Computed values

In3Ga3SbAs5 (space group Pmm2) by HISS+SOC → calculated Eg (direct) 0.660 eV, hole eff. mass (directional harmonic avg.) 0.101 m_e
LaSe₂ (space group No. 71), +2.25% biaxial strain in the (010) plane, other dimensions held by vdW-DF3-opt2 → calculated Eg (direct) 1.211 eV
Be₃HgS₃Se (space group No. 160) by r2SCAN+SOC → calculated Eg (direct) 0.548 eV
Rb2RuO2Cl4 (space group I4/mmm), on the lattice of Cs2RuO2Cl4 by HSE06 → calculated Eg (direct) 3.092 eV
Zn6S2TeSe3 (space group P1) by HSE06 → calculated Eg (direct) 2.451 eV
Ba₂Sr₂P₂O (space group No. 139) by mBEEF → calculated Eg (direct) 1.244 eV
InGa₅P₆ (space group No. 146) by HSE06 → calculated Eg (direct) 2.013 eV
Mg₃Hg₃Se₂S₄ (space group No. 8) by r2SCAN+SOC → calculated Eg (direct) 1.289 eV
zinc-blende MgSe (space group F-43m), +3% biaxial strain in the (001) plane, other dimensions held by RS-DDH → calculated Eg (direct) 3.864 eV; vs observed: unstrained MgSe (zincblende, F-43m): band gap 4.0 eV
KSrRhF₆ (space group No. 149) by RS-DDH → calculated Eg (direct) 7.388 eV
CuAlGaS3Br (space group Cm), +3% shear strain between [001] and [010] by HSE06 → calculated Eg (direct) 2.485 eV
NOF (space group No. 19), at 3 GPa by DD-r2SCANH (remark: doubtful: the cells may differ in a second way, such as a distortion that only some of them made, so their differences needn't come from the stated change) → calculated Eg (direct) 5.976 eV
CdPbGeO₄ (space group No. 26), +0.8% biaxial strain in the (100) plane by HSE06 (remark: doubtful) → calculated Eg (direct) 0.310 eV
K₂Na₂SiO₄ (space group No. 12) by evGW0@r2SCAN → calculated Eg (direct) 2.056 eV
NaCu₂VSe₄ (space group No. 111) by HISS+SOC → calculated Eg (direct) 2.233 eV, shear modulus (VRH average) 5.88 GPa, aggregate Young's modulus Y (VRH) 16.01 GPa, elastic constant C11 51.31 GPa, elastic constant C12 9.47 GPa, elastic constant C13 5.92 GPa
RbB₂NbO₆ (space group No. 148), on the lattice of KB2NbO6 by N12 → calculated Eg (direct) 2.581 eV
KLi2Sb (space group Amm2) by WC (remark: doubtful: the cell's symmetry or starting geometry may have kept it from a lower structure) → calculated Eg (direct) 0.687 eV
MgZn₄S₃Se₂ (space group No. 160) by PBEsol → calculated Eg (direct) 1.526 eV
AlPO₄ (space group No. 4) by HSE06 → calculated Eg (direct) 7.362 eV
Cs2PtF4Cl2 (space group I4/mmm), +2% uniaxial strain along [001] by MN12-SX → calculated Eg (direct) 3.877 eV
KNbO₃ (space group No. 148) by HSE06 → calculated Eg (direct) 5.558 eV
Al₃B₂As₅ (space group No. 119) by HSE06 → calculated Eg (direct) 1.319 eV
LaAgOS (space group No. 129) by GW (G₀W₀@HSE06) → calculated Eg (direct) 2.557 eV
Zn3S2Se (space group I-4m2), -1.5% biaxial strain in the (100) plane by r2SCAN0 → calculated Eg (direct) 3.956 eV